Computed values

With r²SCAN, we obtain for an O atom (bonded to 3 Ga at 1.87 to 2.09 Å) in amorphous In-Ga oxide (In:Ga = 1:2) (defect-free, quenched sample 4) (remark: such values missed their lab check; a learned potential made the glass) a ¹⁷O quadrupolar coupling constant C_Q of 3.66 MHz and a quadrupolar asymmetry parameter ηQ of 0.72.
With HSE06 on r2SCAN geometries, we obtain for an O atom (bonded to 1 In and 3 Zn; 2.92 Å from the defect) at an O vacancy holding one H (charge +1; as H on metal; the missing O was bonded to 4 Zn; nearest metals Zn at 1.9 Å, Zn at 2.0 Å, Zn at 2.1 Å, Zn at 2.1 Å and Zn at 3.5 Å) in a-In-Zn-O (cation ratio In:Zn = 1:5) (remark: such values missed their lab check; a learned potential made the glass) a ¹⁷O quadrupolar coupling constant C_Q of 2.98 MHz.
Calculations on an O atom (bonded to 2 In and 1 Ga at 1.91 to 2.05 Å) in a-In-Ga-O (cation ratio In:Ga = 2:1) (defect-free quenched configuration #5) with HSE06 on r2SCAN geometries (remark: such values missed their lab check; a learned potential made the glass) yield a ¹⁷O quadrupolar coupling constant C_Q of 4.58 MHz.
Calculations on an O atom (bonded to 3 Ga; 3.54 Å from the defect) at an O vacancy (charge +2; the missing O was bonded to 1 In and 2 Ga; nearest metals Ga at 1.7 Å, Ga at 2.3 Å, In at 2.5 Å, Ga at 3.0 Å and Ga at 3.2 Å) in a-In-Ga-O (cation ratio In:Ga = 1:5) with r²SCAN (remark: such values missed their lab check; a learned potential made the glass) yield a ¹⁷O quadrupolar coupling constant C_Q of 5.11 MHz and a quadrupolar asymmetry parameter ηQ of 0.51.
Calculations on an O atom (bonded to 4 In; 3.06 Å from the defect) at an O vacancy holding two H (charge +2; as one H on metal and a hydroxyl; the missing O was bonded to 3 In; nearest metals In at 2.2 Å, In at 2.3 Å, In at 2.4 Å, In at 3.2 Å and In at 3.2 Å) in In2O3 in the amorphous state with LAK on r2SCAN geometries (remark: such values missed their lab check; a learned potential made the glass) yield a ¹⁷O quadrupolar coupling constant C_Q of -0.77 MHz.
Calculations on an O atom (bonded to 2 In and 1 Ga; 2.51 Å from the defect) at an O vacancy (charge +2; the missing O was bonded to 1 In, 1 Ga and 2 Zn; nearest metals Ga at 2.5 Å, In at 2.6 Å, Zn at 2.6 Å, Zn at 3.4 Å and Ga at 3.5 Å) in amorphous multicomponent oxide with In, Ga and Zn cations in a mole ratio of 1:2:1 with HSE06 on r2SCAN geometries (remark: such values missed their lab check; a learned potential made the glass) yield a ¹⁷O quadrupolar coupling constant C_Q of 6.09 MHz.
With LAK on r2SCAN geometries, we obtain for an O atom (bonded to 4 Ga; 3.88 Å from the defect) at an O vacancy holding two H (charge 0; as two H on metals; the missing O was bonded to 3 Ga; nearest metals Ga at 1.8 Å, Ga at 2.1 Å, Ga at 2.2 Å, Ga at 3.1 Å and Zn at 3.4 Å) in a-Ga-Zn-O (cation ratio Ga:Zn = 5:1) (remark: such values missed their lab check; a learned potential made the glass) a ¹⁷O quadrupolar coupling constant C_Q of -1.58 MHz.
Calculations on an O atom (bonded to 2 Ga and 1 Zn; 3.70 Å from the defect) at interstitial H (charge -1; as a hydroxyl; nearest metals Ga at 2.4 Å, Zn at 2.4 Å, Zn at 2.5 Å, Ga at 3.0 Å and Ga at 3.4 Å) in a-Ga-Zn-O (cation ratio Ga:Zn = 2:1) with HSE06 on r2SCAN geometries (remark: such values missed their lab check; a learned potential made the glass; metals trap two of the electrons; includes a lasting rearrangement of the glass) yield a ¹⁷O quadrupolar coupling constant C_Q of 4.72 MHz.
Calculations on an O atom (bonded to 2 In and 2 Zn; 3.61 Å from the defect) at an O vacancy (charge +2; the missing O was bonded to 4 Zn; nearest metals Zn at 2.0 Å, Zn at 2.4 Å, Zn at 2.8 Å, Zn at 2.8 Å and Zn at 3.1 Å) in a-In-Zn-O (cation ratio In:Zn = 1:2) with HSE06 on r2SCAN geometries (remark: such values missed their lab check; a learned potential made the glass; includes a lasting rearrangement of the glass) yield a ¹⁷O quadrupolar coupling constant C_Q of 3.38 MHz.
Calculations on an O atom (bonded to 2 In and 2 Zn; 3.59 Å from the defect) at interstitial H (charge +1; as a hydroxyl; nearest metals In at 2.7 Å, In at 2.8 Å, In at 3.0 Å, Ga at 3.2 Å and Ga at 3.3 Å) in amorphous InGaZnO4 of low density (5.53 g/cm³) with r²SCAN (remark: such values missed their lab check; a learned potential made the glass; includes a lasting rearrangement of the glass) yield a ¹⁷O quadrupolar coupling constant C_Q of -1.89 MHz and a quadrupolar asymmetry parameter ηQ of 0.28.
Calculations on an O atom (bonded to 4 In; 3.91 Å from the defect) at interstitial H (charge -1; as a hydroxyl; nearest metals In at 2.5 Å, In at 2.5 Å, In at 2.6 Å, In at 2.9 Å and In at 2.9 Å) in a-In-Zn-O (cation ratio In:Zn = 5:1) with r²SCAN (remark: such values missed their lab check; a learned potential made the glass; the structure isn't a minimum in HSE06; it may ionize in a larger cell; metals trap two of the electrons, and in HSE06 such forms are almost never as stable as charge +1; includes a lasting rearrangement of the glass) yield a ¹⁷O quadrupolar coupling constant C_Q of 2.42 MHz and a quadrupolar asymmetry parameter ηQ of 0.84.
With LAK on r2SCAN geometries, we obtain for an O atom (bonded to 4 Zn; 2.71 Å from the defect) at interstitial H (charge -1; as H on metal; nearest metals Zn at 1.6 Å, Zn at 1.8 Å, Zn at 3.1 Å, Zn at 3.2 Å and Ga at 3.3 Å) in a-Ga-Zn-O (cation ratio Ga:Zn = 1:5) (remark: such values missed their lab check; a learned potential made the glass; usually not the lowest form at this charge) a ¹⁷O quadrupolar coupling constant C_Q of -1.78 MHz.
Calculations on an O atom (bonded to 1 In and 2 Ga at 1.86 to 2.17 Å) in a-In-Ga-O (cation ratio In:Ga = 1:1) (defect-free quenched configuration #5) with HSE06 on r2SCAN geometries (remark: such values missed their lab check; a learned potential made the glass) yield a ¹⁷O quadrupolar coupling constant C_Q of 4.76 MHz.
With HSE06 on r2SCAN geometries, we obtain for an O atom (bonded to 4 In; 3.05 Å from the defect) at interstitial H (charge -1; as a hydroxyl; nearest metals Ga at 2.4 Å, In at 2.7 Å, In at 2.7 Å, In at 2.9 Å and In at 3.1 Å) in amorphous multicomponent oxide with In, Ga and Zn cations in a mole ratio of 4:1:1 (remark: such values missed their lab check; a learned potential made the glass; metals trap two of the electrons, and in HSE06 such forms are almost never as stable as charge +1; includes a lasting rearrangement of the glass) a ¹⁷O quadrupolar coupling constant C_Q of 3.35 MHz.
Calculations on an O atom (bonded to 1 In, 1 Ga and 1 Zn; 2.79 Å from the defect) at an O vacancy with one H 2.1 Å away (charge -1; as H on metal; the missing O was bonded to 2 In and 1 Ga; the metals nearest to the vacant site are Ga at 1.5 Å, In at 1.7 Å, In at 2.3 Å, Ga at 3.8 Å and In at 3.9 Å) in amorphous multicomponent oxide with In, Ga and Zn cations in a mole ratio of 2:1:1 with r²SCAN (remark: such values missed their lab check; a learned potential made the glass; metals trap two of the electrons, and in HSE06 such forms are almost never as stable as charge +1) yield a ¹⁷O quadrupolar coupling constant C_Q of 4.86 MHz and a quadrupolar asymmetry parameter ηQ of 0.50.
With LAK on r2SCAN geometries, we obtain for an O atom (bonded to 3 Zn; 3.12 Å from the defect) at interstitial H (charge -1; as a hydroxyl; nearest metals In at 2.5 Å, Zn at 2.5 Å, Zn at 2.6 Å, Zn at 2.6 Å and Zn at 2.7 Å) in a-In-Zn-O (cation ratio In:Zn = 1:3) (remark: such values missed their lab check; a learned potential made the glass; it may ionize in a larger cell; metals trap two of the electrons, and in HSE06 such forms are almost never as stable as charge +1; includes a lasting rearrangement of the glass) a ¹⁷O quadrupolar coupling constant C_Q of 3.33 MHz.
With r²SCAN, we obtain for an O atom (of a hydroxyl; neighbours In at 2.09 Å (which has 6 O), Ga at 2.15 Å (5 O), In at 2.29 Å (6 O); H at 0.978 Å; 0.98 Å from the defect) at interstitial H (charge +1; as a hydroxyl; nearest metals Ga at 2.5 Å, In at 2.6 Å, Ga at 2.7 Å, In at 2.9 Å and Ga at 2.9 Å) in amorphous In-Ga-Zn oxide (In:Ga:Zn = 2:3:1) (remark: such values missed their lab check; a learned potential made the glass) a ¹⁷O quadrupolar coupling constant C_Q of -6.13 MHz and a quadrupolar asymmetry parameter ηQ of 0.30.
Calculations on an O atom (bonded to 3 Ga; 2.68 Å from the defect) (the higher in coupling of 2 such) at an O vacancy with one H 2.5 Å away (charge -1; as H on metal; the missing O was bonded to 3 Ga; the metals nearest to the vacant site are Ga at 1.1 Å, Ga at 1.6 Å, Ga at 2.5 Å, Ga at 3.1 Å and Ga at 3.4 Å) in Ga2O3 in the amorphous state with HSE06 on r2SCAN geometries (remark: such values missed their lab check; a learned potential made the glass; metals trap two of the electrons) yield a ¹⁷O quadrupolar coupling constant C_Q of 5.44 MHz.
With r²SCAN, we obtain for an O atom (bonded to 2 In and 1 Zn; 2.14 Å from the defect) at interstitial H (charge -1; as a hydroxyl; nearest metals Zn at 2.6 Å, In at 2.8 Å, Ga at 2.8 Å, In at 2.8 Å and Zn at 2.9 Å) in amorphous multicomponent oxide with In, Ga and Zn cations in a mole ratio of 3:1:2 (remark: such values missed their lab check; a learned potential made the glass; it may ionize in a larger cell; metals trap two of the electrons, and in HSE06 such forms are almost never as stable as charge +1) a ¹⁷O quadrupolar coupling constant C_Q of 4.40 MHz and a quadrupolar asymmetry parameter ηQ of 0.78.
Calculations on an O atom (bonded to 1 In, 1 Ga and 1 Zn; 3.27 Å from the defect) at interstitial H (charge -1; as a hydroxyl; nearest metals In at 2.7 Å, In at 2.7 Å, In at 2.7 Å, In at 2.8 Å and Ga at 3.1 Å) in amorphous In-Ga-Zn oxide (In:Ga:Zn = 3:1:1) with LAK on r2SCAN geometries (remark: such values missed their lab check; a learned potential made the glass; metals trap two of the electrons, and in HSE06 such forms are almost never as stable as charge +1; includes a lasting rearrangement of the glass) yield a ¹⁷O quadrupolar coupling constant C_Q of 4.95 MHz.
With HSE06 on r2SCAN geometries, we obtain for an O atom (bonded to 3 In at 2.08 to 2.10 Å) in amorphous In-Ga-Zn oxide (In:Ga:Zn = 3:2:1) (defect-free, quenched sample 5) (remark: such values missed their lab check; a learned potential made the glass) a ¹⁷O quadrupolar coupling constant C_Q of 5.05 MHz.
With HSE06 on r2SCAN geometries, we obtain for an O atom (bonded to 2 Ga and 1 Zn; 3.37 Å from the defect) at interstitial H (charge -1; as a hydroxyl; nearest metals Zn at 2.5 Å, Ga at 2.5 Å, Zn at 2.5 Å, Ga at 2.7 Å and Zn at 3.0 Å) in amorphous In-Ga-Zn oxide (In:Ga:Zn = 1:3:6) (remark: such values missed their lab check; a learned potential made the glass; metals trap two of the electrons, and in HSE06 such forms are almost never as stable as charge +1; includes a lasting rearrangement of the glass) a ¹⁷O quadrupolar coupling constant C_Q of 5.82 MHz.
With HSE06 on r2SCAN geometries, we obtain for an O atom (bonded to 2 Ga and 1 Zn; 3.07 Å from the defect) at interstitial H (charge -1; as a hydroxyl; nearest metals Zn at 2.3 Å, Ga at 2.3 Å, In at 2.5 Å, Ga at 2.8 Å and Ga at 3.0 Å) in amorphous multicomponent oxide with In, Ga and Zn cations in a mole ratio of 1:4:1 (remark: such values missed their lab check; a learned potential made the glass; metals trap two of the electrons, and in HSE06 such forms are almost never as stable as charge +1) a ¹⁷O quadrupolar coupling constant C_Q of 6.45 MHz.
Calculations on an O atom (bonded to 2 Ga and 1 Zn at 1.83 to 1.93 Å) (the lower in coupling of 2 such) in amorphous Ga-Zn oxide (Ga:Zn = 1:2) (defect-free, quenched sample 3) with HSE06 on r2SCAN geometries (remark: such values missed their lab check; a learned potential made the glass) yield a ¹⁷O quadrupolar coupling constant C_Q of 4.90 MHz.
Calculations on an O atom (bonded to 1 In and 3 Zn; 3.04 Å from the defect) at an O vacancy holding one H (charge -1; as H on metal; the missing O was bonded to 3 In and 1 Zn; nearest metals Zn at 1.7 Å, In at 1.9 Å, In at 2.7 Å, Zn at 3.1 Å and In at 3.2 Å) in amorphous multicomponent oxide with In, Ga and Zn cations in a mole ratio of 5:1:6 with LAK on r2SCAN geometries (remark: such values missed their lab check; a learned potential made the glass; metals trap two of the electrons, and in HSE06 such forms are almost never as stable as charge +1) yield a ¹⁷O quadrupolar coupling constant C_Q of -2.74 MHz.
Calculations on an O atom (bonded to 1 Ga and 2 Zn at 1.82 to 1.89 Å) (the lower in coupling of 2 such) in amorphous In-Ga-Zn oxide (In:Ga:Zn = 1:1:2) (defect-free, quenched sample 7) with r²SCAN (remark: such values missed their lab check; a learned potential made the glass) yield a ¹⁷O quadrupolar coupling constant C_Q of 3.87 MHz and a quadrupolar asymmetry parameter ηQ of 0.63.
With HSE06 on r2SCAN geometries, we obtain for an O atom (bonded to 1 Ga and 3 Zn; 3.93 Å from the defect) at an O vacancy holding two H (charge +2; as one H on metal and a hydroxyl; the missing O was bonded to 2 Ga and 1 Zn; nearest metals Ga at 1.8 Å, Zn at 2.2 Å, Ga at 2.9 Å, Zn at 3.1 Å and Ga at 3.2 Å) in a-Ga-Zn-O (cation ratio Ga:Zn = 1:1) (remark: such values missed their lab check; a learned potential made the glass; the sign means little, as η is near 1) a ¹⁷O quadrupolar coupling constant C_Q of 2.90 MHz.
With HSE06 on r2SCAN geometries, we obtain for an O atom (neighbours In at 2.08 Å (which has 3 O), In at 2.12 Å (5 O), In at 2.26 Å (5 O), In at 2.52 Å (6 O); 2.87 Å from the defect) at an O vacancy (charge 0; the missing O was bonded to 4 In; nearest metals In at 1.4 Å, In at 2.1 Å, In at 2.2 Å, In at 2.5 Å and In at 3.8 Å) in amorphous In-Ga-Zn oxide (In:Ga:Zn = 10:1:1) (remark: such values missed their lab check; a learned potential made the glass; it may ionize in a larger cell; the sign means little, as η is near 1) a ¹⁷O quadrupolar coupling constant C_Q of 2.95 MHz and a quadrupolar asymmetry parameter ηQ of 0.89.
With r²SCAN, we obtain for an O atom (bonded to 3 In and 1 Ga; 2.97 Å from the defect) at an O vacancy holding one H (charge -1; as H on metal; the missing O was bonded to 2 In and 2 Ga; nearest metals Ga at 1.8 Å, In at 2.3 Å, In at 2.6 Å, Ga at 3.4 Å and Ga at 3.5 Å) in a-In-Ga-O (cation ratio In:Ga = 3:1) (remark: such values missed their lab check; a learned potential made the glass; the structure isn't a minimum in HSE06; it may ionize in a larger cell; metals trap two of the electrons, and in HSE06 such forms are almost never as stable as charge +1; includes a lasting rearrangement of the glass; the sign means little, as η is near 1) a ¹⁷O quadrupolar coupling constant C_Q of -2.99 MHz and a quadrupolar asymmetry parameter ηQ of 0.99.
With r²SCAN, we obtain for an O atom (bonded to 3 In and 1 Ga; 2.60 Å from the defect) at an O vacancy holding one H (charge -1; as H on metal; the missing O was bonded to 3 In; nearest metals In at 2.1 Å, In at 2.6 Å, In at 2.6 Å, Ga at 2.6 Å and Ga at 3.1 Å) in amorphous multicomponent oxide with In, Ga and Zn cations in a mole ratio of 2:1:3 (remark: such values missed their lab check; a learned potential made the glass; the structure isn't a minimum in HSE06; it may ionize in a larger cell; metals trap two of the electrons, and in HSE06 such forms are almost never as stable as charge +1) a ¹⁷O quadrupolar coupling constant C_Q of 2.64 MHz and a quadrupolar asymmetry parameter ηQ of 0.81.
With r²SCAN, we obtain for an O atom (bonded to 3 In; 2.45 Å from the defect) at interstitial H (charge -1; as a hydroxyl; nearest metals In at 2.6 Å, In at 2.7 Å, In at 3.2 Å, In at 3.2 Å and In at 3.4 Å) in amorphous In-Zn oxide (In:Zn = 1:1) (remark: such values missed their lab check; a learned potential made the glass; it may ionize in a larger cell; metals trap two of the electrons, and in HSE06 such forms are almost never as stable as charge +1) a ¹⁷O quadrupolar coupling constant C_Q of -3.31 MHz and a quadrupolar asymmetry parameter ηQ of 0.63.